First-principles data

formula  symmetry  system  experiment  functional  result
Pd6Tl2B  Fm-3m, #225  -  -  DFT (r2SCAN)  density ρ 12.47 g/cm3; formation energy with respect to competing phases -45 meV per atom; energy of cohesion 4.20 eV per atom; DOS at the Fermi level 0.41 per eV per atom
Pt2CuGa4  P4/mmm, #123  -  -  DFT (r2SCAN)  density ρ 11.17 g/cm3; energy of cohesion 4.26 eV per atom; DOS at the Fermi level 0.341 per eV per atom
RbPdCrF6  F-43m, #216  -  -  r2SCAN+U  density ρ 4.33 g/cm3
RbNaMn2O4  C2/m, #12  -  -  r2SCAN+U+rVV10  density ρ 4.80 g/cm3; formation energy with respect to competing phases 49 meV per atom
LaNiO2  C2/m, #12  -  -  r2SCAN+U  density ρ 5.26 g/cm3
Ba2CeTa2N6  I4/mmm, #139  -  -  r2SCAN+rVV10  density ρ 8.25 g/cm3; formation energy with respect to competing phases -71 meV per atom; energy of cohesion 6.48 eV per atom
orthorhombic antiperovskite Ca3AsN  -  -  -  r2SCAN+rVV10  density ρ 3.29 g/cm3; formation energy with respect to competing phases -154 meV per atom; energy of cohesion 4.23 eV per atom
CsAuS3  P21/m, #11  -  -  r2SCAN+rVV10  density ρ 4.98 g/cm3; formation energy with respect to competing phases 28 meV per atom; energy of cohesion 3.31 eV per atom
MgFeNi2Sb2  I-42d, #122  -  -  DFT (r2SCAN)  density ρ 7.04 g/cm3; formation energy with respect to competing phases 22 meV per atom; energy of cohesion 3.75 eV per atom; DOS at the Fermi level 0.19 per eV per atom
SrLa2Zn3Sn3  P63/mcm, #193  -  -  DFT (r2SCAN)  density ρ 6.29 g/cm3; formation energy with respect to competing phases 48 meV per atom; energy of cohesion 3.32 eV per atom; DOS at the Fermi level 0.62 per eV per atom
tetragonal CsAuCl3  I4/mmm, #139  -  -  DFT-PBE  density ρ 4.40 g/cm3; formation energy with respect to competing phases -8 meV per atom; energy of cohesion 2.71 eV per atom
KTaS5  C2221, #20  -  -  r2SCAN+rVV10  density ρ 3.65 g/cm3; formation energy with respect to competing phases 100 meV per atom; energy of cohesion 4.38 eV per atom
ScNiIn2  Cmcm  no spin  -  DFT (r2SCAN)  density ρ 7.30 g/cm3; energy of cohesion 3.82 eV per atom; DOS at the Fermi level 0.41 per eV per atom
AgAsS2  Cm, #8  -  AgAsS2 (smithite, C2/c): density 4.88 g/cm³ (directly measured on mineral)  DFT-PBE  density ρ 4.85 g/cm3; energy of cohesion 2.97 eV per atom
U2Rh2Sn  P4/mbm  -  -  DFT-PBE  density ρ 12.82 g/cm3; formation energy with respect to competing phases -7 meV per atom; energy of cohesion 5.90 eV per atom; DOS at the Fermi level 2.31 per eV per atom
LiNdSb2  P4/nmm  -  -  DFT-PBE  density ρ 6.37 g/cm3; formation energy with respect to competing phases -23 meV per atom; DOS at the Fermi level 0.33 per eV per atom
cobalt oxyhydroxide  Pna21, #33  non-spin-polarized  CoO(OH) (NaHF2 type, R-3m): density 4.92 g/cm³ (X-ray density, X-ray powder diffraction)  r2SCAN+rVV10  density ρ 5.66 g/cm3; energy of cohesion 4.54 eV per atom
CoMnS2  P63mc, #186  -  -  DFT (r2SCAN)  density ρ 3.77 g/cm3; formation energy with respect to competing phases 29 meV per atom; energy of cohesion 4.25 eV per atom
Ag2NiFeF7  Imma  -  -  r2SCAN+U  density ρ 5.29 g/cm3; formation energy with respect to competing phases 1 meV per atom
NpAuSn  F-43m  -  -  r2SCAN+rVV10  density ρ 11.72 g/cm3; energy of cohesion 4.66 eV per atom
GdTiNbN4  Cmc21, #36  -  -  DFT (r2SCAN)  density ρ 7.26 g/cm3; formation energy with respect to competing phases -49 meV per atom; energy of cohesion 6.42 eV per atom; DOS at the Fermi level 0.03 per eV per atom
hexagonal lanthanum oxide  -  -  density 6500 kg/m³, or 6.5 g/cm³, cohesive energy 7.052 eV per atom (heats of formation)  DFT (r2SCAN)  density ρ 6.59 g/cm3; formation energy with respect to competing phases -448 meV per atom; energy of cohesion 6.96 eV per atom
HfNbIr3Zn  P4/nmm, #129  -  -  DFT (r2SCAN)  density ρ 16.24 g/cm3; formation energy with respect to competing phases 1 meV per atom; energy of cohesion 6.67 eV per atom; DOS at the Fermi level 0.42 per eV per atom
Cr(AsF6)F2  C2/c, #15  -  -  r2SCAN+U+rVV10  density ρ 2.98 g/cm3; formation energy with respect to competing phases 42 meV per atom